Simulation summary

| Crystal | Symmetry | Theory | Result |
|---|---|---|---|
| CuPd2Se2 | Ibam | r²SCAN | absorptive part of the interband relative permittivity at 0.5 eV 64; absorptive part of the interband relative permittivity at 0.75 eV 55; absorptive part of the interband relative permittivity at 1 eV 39; absorptive part of the interband relative permittivity at 1.25 eV 26; absorptive part of the interband relative permittivity at 1.5 eV 17; absorptive part of the interband relative permittivity at 2 eV 11 |
| ScHfCu | P4/nmm | r²SCAN | magnetisation μ<sub>0M</sub> 0.17 T; degree of spin polarisation at the Fermi energy -18 % |
| Li<sub>2</sub>O (lithium oxide) | Pnma | r²SCAN | mean Bader basin volume V<sub>Bader</sub> of Li 2.9 Å³; mean Bader basin volume V<sub>Bader</sub> of O 17.0 Å³ |
| Pd<sub>3</sub>CuZn | Cmcm | r²SCAN | L* value 81; CIELAB a* 1; CIE b* 4; chroma C* 4 |
| Rb<sub>2</sub>TlGeBr<sub>5</sub> | Cmc2<sub>1</sub> | r²SCAN+rVV10 | zz component of the Tl electric-field-gradient tensor in its principal axis system 8.75 ×10²¹ V/m²; electric field gradient asymmetry η at the thallium nucleus 0.19; zz component of the Ge electric-field-gradient tensor in its principal axis system -4.78 ×10²¹ V/m²; electric field gradient asymmetry η at the germanium nucleus 0.54; magnitude of e²qQ/h at the Ge site 22.7 MHz; highest nuclear quadrupole resonance frequency of germanium 3.69 MHz |
| B6MnO18Sr6Y | P-1, No. 2 | r²SCAN+U | rigidity modulus 46.3 GPa; Young's modulus E 118 GPa; transverse contraction ratio 0.27; ρ<sub>calc</sub> 4.30 g/cm³; bulk modulus (K) 85.0 GPa; universal anisotropy index A^U 0.29 |
| ZnGa<sub>7</sub> | Fm-3m | r²SCAN | small-sphere absorption in water over the 400–700 nm range 1.7 μm²/μm³; small-sphere absorption in water over the 700–1350 nm range 0.57 μm²/μm³ |
| Hf<sub>4</sub>CN<sub>3</sub> | R-3m | r²SCAN | computed electronic band gap 0.00 eV |
| BaSrSiO<sub>4</sub> | P2<sub>1</sub>2<sub>1</sub>2<sub>1</sub> | r²SCAN | rigidity modulus 49.5 GPa; Young's modulus E 125 GPa; transverse contraction ratio 0.26; ρ<sub>calc</sub> 5.08 g/cm³; bulk modulus (K) 86.8 GPa; universal anisotropy index A^U 0.13 |
| Ca5Pb3 | P63/mcm | r²SCAN | partial DOS of Ca 3d states at E<sub>F</sub> per eV and Ca atom 0.49; partial DOS of Pb 6s states at E<sub>F</sub> per eV and Pb atom 0.011; partial DOS of Pb 6p states at E<sub>F</sub> per eV and Pb atom 1.02 |
| Tl<sub>2</sub>Cu<sub>3</sub>(AsF<sub>6</sub>)F<sub>6</sub> | R-3m | r²SCAN+U+rVV10 | E<sub>f</sub> -1.97 eV per atom |
| KGe<sub>2</sub>Te<sub>4</sub> | Cm | r²SCAN+rVV10 | occupied Te 5s band center relative to the valence band maximum -10.50 eV; 5p-projected electron count per Te site in the occupied bands 4.3; occupied Te 5p band center relative to the valence band maximum -1.92 eV |
| CaAg2SiTe4 | I-42m | HSE | computed electronic band gap 1.94 eV |
| MnSc2O4 | Fd-3m | r²SCAN+U shifted to the HSE06 gap | photon energy at which the direct absorption coefficient reaches 10 μm⁻¹ 5.86 eV; direct absorption coefficient at 589 nm 0.00 per μm; photovoltaic efficiency limit of a 0.5 μm film from direct optical transitions 0.0 % |
| Na2GeAs2 | Ibam | r²SCAN+rVV10 | splitting of the top two valence bands 0.31 eV |
| ZnSi2P3 | Imm2 | r²SCAN | L* value 61; CIELAB a* 2; CIE b* -3; chroma C* 4 |
| Rb<sub>3</sub>USn<sub>2</sub>S<sub>6</sub> | C2/m | r²SCAN+rVV10 | ⟨q<sub>Bader</sub>⟩(Rb) 0.80 e; ⟨q<sub>Bader</sub>⟩(U) 2.15 e; ⟨q<sub>Bader</sub>⟩(Sn) 1.10 e; ⟨q<sub>Bader</sub>⟩(S) -1.13 e |
| Fe<sub>3</sub>Au<sub>4</sub> | I4/mmm | r²SCAN | net spin moment with SOC 9.15 μB per formula unit |
| Y<sub>2</sub>Co<sub>2</sub>Zn | Immm | r²SCAN | total magnetic moment per atom 0.42 μ_B/atom |
| La2RhPt4Sn3 | P-4m2 | r²SCAN | maximum ρλ over the transport axes 42.4 ×10⁻¹⁶ Ω m² |
| tetragonal triuranium silicide | - | r²SCAN | ω<sub>p</sub> 3.35 eV; Fermi velocity v<sub>F</sub> (rms) 2.34 ×10⁵ m/s; electrical resistivity times electron MFP 11.6 ×10⁻¹⁶ Ω m²; lowest Drude plasma frequency 3.15 eV; ω<sub>p</sub>,max 3.72 eV; ρ × λ (best axis) 9.74 ×10⁻¹⁶ Ω m² |
| Sr<sub>3</sub>LaCo<sub>2</sub>Ta<sub>2</sub>O<sub>12</sub> | Pm | HSE | computed electronic band gap 1.97 eV |
| A15 Nb<sub>3</sub>Os | Pm-3n | r²SCAN | Fermi-level DOS including spin-orbit effects 0.67 per eV per atom; cohesive energy with SOC 7.03 eV per atom |
| Cs<sub>2</sub>CeP<sub>2</sub>S<sub>7</sub> | C2 | r²SCAN+rVV10 | computed electronic band gap 0.95 eV |